Computed values

DFT-r2SCAN gives Zr2TiNbGe2 (P-4m2) a formation energy per atom of -0.81 eV per atom.
DFT-r2SCAN gives Y₂Fe₂CSi₂ (C2/m) (at 1.5 GPa) a mean atomic volume of 15.1 Å³/atom.
DFT-PBEsol gives ditungsten nitride (W₂N) (Pmmn) a bulk resistivity at room temperature of 24.7 uOhm cm. In experiments on W2N (β, Fm-3m), the resistivity is 71 μΩ cm (298 K).
DFT (LDA) predicts that Ba2CaS3 (P-3m1) (remark: doubtful: it includes the strain energy of another functional's geometry) has a formation energy per atom of -2.21 eV per atom.
DFT-PBEsol predicts that Y₃LuO₆ (P3m1) has a mean atomic volume of 13.1 Å³/atom.
PET-OMAD-S (machine-learned potential) gives stannite CuZn2InS4 (I-42m) a mean atomic volume of 20.0 Å³/atom.
DFT-r2SCAN gives BaCuAs₂ (Cmcm) (remark: without LO-TO splitting) a highest phonon wavenumber at q = 0 (without LO–TO splitting) of 193 cm⁻¹.
TM predicts that KMg4SbBi2 (P4/mmm) (+1.6% uniaxial strain along [001]) has a strain energy Es of 0.846 meV per atom and a longitudinal stress in uniaxial tension (+) or compression (−) of 0.584 GPa.
revTPSS gives zinc-blende gallium antimonide (F4̄3m) (+4.5% shear strain between [110] and [001]) a strain energy Es of 6.912 meV per atom and a shear stress τ of 1.685 GPa.
HSE06+D3(BJ) gives HgGaBr4 (P-1) (at 1.5 GPa) a calculated band gap of 3.37 eV.
DFT-PBEsol predicts that Ti₂CO (P4/mmm) has a formation energy per atom of -1.81 eV per atom.
vdW-DF-cx predicts that Pt₅In (P6̄2m) (+1.6% biaxial strain in the (0001) plane, other dimensions held) has an electronic density of states near the Fermi level (within about 0.2 eV) of 1.129 states/eV per atom, a strain energy Es of 12.11 meV per atom and a mean in-plane stress (negative in compression) of 7.272 GPa.
DFT-PBEsol gives Cu₆SnWSeS₇ (R3m) a hole effective mass (harmonic mean over directions) of 0.296 m_0, a GH of 24.00 GPa, a Hill Young's modulus EH of 64.02 GPa, a highest phonon frequency at q = 0 for the cell used in the calculation of 435.4 cm⁻¹, a Cu₆SnWSe₈–Cu₆SnWS₈ mixing energy (F4̄3m endmembers as reference) of 0.780 meV per atom and a Hill-averaged Poisson ratio of 0.334.
sX-LDA gives SnZnSe₂ (P6₃mc) an electron effective mass m* of 0.37 m_0.
MACE-MPA-0+D3(BJ) (machine-learned potential) gives CsZn₂BO₃Cl₂ (R32) a formation energy per atom of -2.00 eV per atom.
r2SCAN+rVV10+SOC gives TaNb₃Ti₂C₃ (P3m1) a formation energy per atom of -0.67 eV per atom.